Computed values

## wurtzite aluminum nitride (P63mc), complex formed by Al-site Hf and Al-site Hf, charge +1, spin 1/2, about Cs symmetry, nucleus: Al with 4 N at 1.88 to 1.89 Å, 3.19 Å from the atom with the most spin, mean of 2 alike
PBEsol on HSE06 geometries results
²⁷Al nuclear quadrupole coupling constant (NQCC): 2.58 MHz
integrated spin magnetization in the atom's Voronoi volume: 0.005 electrons

## alpha-Al2O3 (R-3c), Ir on Al's site, charge +1, spin 1/2, about C3 symmetry, nucleus: Al with 6 O at 1.84 to 1.99 Å, 3.57 Å from the atom with the most spin, mean of 3 alike
DD-PBE0 on HSE06 geometries results
²⁷Al nuclear quadrupole coupling constant (NQCC): 2.80 MHz
integrated spin magnetization in the atom's Voronoi volume: 0.001 electrons